Formula, Symmetry, Case, Theory, Remark, Result
surface reaction Mo((CH₃)₃CN)2Cl₂(a) → Mo((CH₃)₃CN)Cl₂(a) + (CH₃)₃CN(a) on Mo(110) with a preadsorbed Zn density of 14.3 nm⁻², -, 1.75 nm² cell, harmonic transition-state theory on optB88-vdW//rev-vdW-DF2, "the same calculation in rev-vdW-DF2 missed its lab check on clean surfaces' barriers; an adsorbed state may be short-lived; the barrier may be far too high, as the top wasn't joined to the reactant; no saddle, as the path falls straight to the products; may be too fast, as any rise to the separated fragments isn't counted", log₁₀ of the forward rate constant kf (s⁻¹) at 200 °C 0.6; log₁₀ of the forward rate constant kf (s⁻¹) at 300 °C 2.6; log₁₀ of the forward rate constant kf (s⁻¹) at 400 °C 4.0
bare Rh(111) substrate, -, "ordered monolayer of the alkyne C10H18 (R-C≡CH → RCC* + ½ H2, R = octyl), 4.6 molecules per nm², 2 per cell", BEEF-vdW on rev-vdW-DF2 geometries, this kind of calculation missed its lab check; such changes were mostly too negative, work function change upon coating -1.28 eV
the aqueous cleavage of the Ga-O bond of Ga(OH)2(H2O)-OSi(OH)3 (a cluster model of a silicate of Ga) by H3PO4, -, "3 further explicit waters, etchant at 1 mol/L, a path on which the metal first binds the new group", ωB97M-V/C-PCM//B3LYP-D4, "this method missed its lab check; in ωB97M-V/SMD it lies below a neighboring minimum, so is no barrier from that side; includes the metal's uptake of water; the metal may hold too few waters; forms with a further bridge, which can be much lower, were left out", "ΔG_TS1 referenced to the separate reactants (Ga–O bond making and H transfer, T = 25 °C) 4.6 kJ/mol; relative Gibbs energy of the third transition state (hydrogen transfer, 25 °C, separated reactants = 0) -36.6 kJ/mol"
tantalum nitride (TaN), "Fm3̄m, no. 225", "self-supporting film (orientation (100), thickness 1.76 nm), 8 atomic layers, 300 K, current along [001]", RPBE on rescaled r2SCAN geometries, not checked against measurements, ballistic conductance per unit width 22.7 G₀/nm; Sharvin conductance per unit area 0.991 ×10¹⁵ S/m²; conductance per unit cross section relative to bulk in the ballistic limit 0.682; conductivity relative to bulk at the same constant relaxation time 0.527